Computed values

When a C atom (in a molecule with no bond to the surface; bonded to 3 H and C; one of 4 alike) of intact adsorbed Ni(acac)2 on silanol-terminated SiO2 (α-cristobalite, (101) face) with 4.9 single ≡Si–OH sites per nm² (at a coverage of 0.61/nm²) is calculated with r2SCAN+rVV10, the r(C-H) is 1.09 angstrom, the carbon–carbon bond length is 1.50 angstrom and the Δz above the uppermost heavy atom of the adsorbate-free surface is 1.9 angstrom.
When monoclinic (P21/c) Hf0.5Zr0.5O2 with Tm on 12.5% of the cation sites and compensating vacancies on 3.12% of the O sites (stress-free, one quasi-random Hf14Zr14Tm4O62 cell) is calculated with HSE06 hybrid DFT (remark: not checked against measurements; 4f levels left out), the calculated band gap (counting any defect levels) is 5.2 eV.
We ran PBE0-D3(BJ)/SMD//B3LYP-D4 on HF2⁻ attack on a Si(OH)3-OSi(OSiH3)3 cluster representing SiO2 with Si–O bond rupture in aqueous medium (3 additional explicit H₂O, etchant at 1 mol L⁻¹, associative reaction path) (remark: this method missed its lab check) and found that its effective activation Gibbs energy at 25 °C (maximum rise above the lowest preceding minimum, reactants included) is 56.1 kJ/mol and its log10 of the pseudo-first-order Eyring rate constant per bond in s⁻¹ at 25 °C and 1 mol/L etchant is 3.0.
When Sn incorporated on the Hf sublattice neighboring interstitial N in m-HfO2 (charge +2, spin 1/2, about C1 symmetry, nucleus: O with 4 Hf at 2.08 to 2.25 Å, 2.41 Å from the atom with the most spin) is calculated with DD-PBE0 on HSE06 geometries, the ¹⁷O isotropic hyperfine coupling constant is -11.8 MHz, the ¹⁷O anisotropic hfi parameter (A∥ − a)/2 is -3.41 MHz, the ¹⁷O CQ is -1.16 MHz and the integrated spin magnetization in the atom's Voronoi volume is 0.018 electrons.
When CH3CH2I* → CH3CHI* + H* on ethylbenzene-precovered Mo(110) (1.7 molecules/nm²) (1.75 nm² cell, PhEt: ethylbenzene) is calculated with harmonic transition-state theory on r2SCAN+rVV10//rev-vdW-DF2 (remark: the same calculation in rev-vdW-DF2 missed its lab check on clean surfaces' barriers; the barrier may be far too high, as the path may not begin at the reactant's lowest pose; the layer rearranges into a higher form than its reference, and a lower one may exist; the search may have missed a lower arrangement of the layer; the path may rise further; any barrier to entering the layer is left out; only an estimate, as no saddle converged; further bonds break past the saddle), the log10 of the reactive sticking coefficient at 300 °C, neglecting site blocking by the layer is -5.6.
When the reaction In-O + HCl → In-Cl + H-O of one molecule with one In-O bond in In2O3 glass (arithmetic mean across 2 typical bonds) is calculated with r2SCAN+rVV10 (remark: this method missed its lab check on reaction energies; a learned potential made the glass; the search is unsure in glasses with a metal; at some sites it includes a lasting rearrangement of the glass), the ΔEr with respect to the isolated gas molecule and the empty glass host (exothermic if < 0) is 1.15 eV.
We ran DFT (PBEsol) on the band of the Mo-O stretch of O bonded to Mo (the lower in wavenumber of 2 such; one mode per cell) at the reacting site after the step O-H* + O-MoO2Cl* → (O)2MoO2* + HCl (earlier: MoO2Cl2 binds at O-H and loses Cl as HCl) on amorphous InGaZnO4 with 6.9 OH per nm² (1.2 nm² cell) (remark: such values missed their lab check in r2SCAN+rVV10; one small patch, and a learned potential made the glass; the product may have lower forms) and found that its harm. freq. is 908 cm-1.
When SiFN(CH3)2(a) → SiN(CH3)2(a) + F(a) on CoSi2(110)-Co/Si is calculated with r2SCAN+rVV10//rev-vdW-DF2 (remark: not checked against measurements; the surface itself rearranges), the reaction energy for separately adsorbed reactants and products is -0.23 eV.
We ran RPBE//rev-vdW-DF2 on adsorbed SiH4 reacting with adsorbed F to give adsorbed SiH3 plus adsorbed HF on the ZrSi2(021) surface (axes c < a < b) terminated by Si (remark: not checked against measurements) and found that its reaction energy for separately adsorbed reactants and products is 0.24 eV.
We ran all-electron r2SCAN ΔSCF on r2SCAN+rVV10 geometries on an N atom (bonded to 3 C) of gaseous ethyldimethylamine (NEtMe2) (isolated molecule) and found that its N 1s BE shift from N with 3 bonded H neighbors in NH3 vapor is -0.95 eV.
We ran G0W0@ωB97X-D3(BJ)//ωB97X-D3(BJ) on gaseous GeMe2(NMe2) (name: (dimethylamido)dimethylgermanium) (remark: not checked against measurements) and found that its binding energy of occupied level 13, counted from the highest, with levels of like energy grouped is 15.4 eV, its binding energy of occupied level 14, counted from the highest, with levels of like energy grouped is 16.7 eV, its binding energy of occupied level 15, counted from the highest, with levels of like energy grouped is 20.2 eV, its binding energy of occupied level 16, counted from the highest, with levels of like energy grouped is 21.9 eV, its binding energy of occupied level 17, counted from the highest, with levels of like energy grouped is 22.5 eV and its binding energy of occupied level 18, counted from the highest, with levels of like energy grouped is 22.8 eV.
When three-step thermal Mo5Si3 ALD on Si-terminated Mo5Si3(110) (pulse sequence Mo(N(CH3)2)4 → SiH4 → H2) (doses: 10 Pa for 2 s then 100 Pa for 10 s then 100 Pa for 10 s, with 5 s purges) is calculated with a mean-field microkinetic model on r2SCAN+rVV10//rev-vdW-DF2 (worse than guessing on published processes) (remark: this model missed its lab check; growth from the precursor alone may be false; the model has no sink for the precursor's carbon, so any that stays limits growth; no growth of Mo5Si3, with solid Si3N4 favoured; that may be false, as this functional puts deposition too far uphill), the net growth per cycle (GPC) of Mo at 100 °C is 0.00 atoms/nm², the net growth per cycle (GPC) of Si at 100 °C is 0.00 atoms/nm², the net growth per cycle (GPC) of Mo at 200 °C is 0.12 atoms/nm² and the net growth per cycle (GPC) of Si at 200 °C is 0.24 atoms/nm².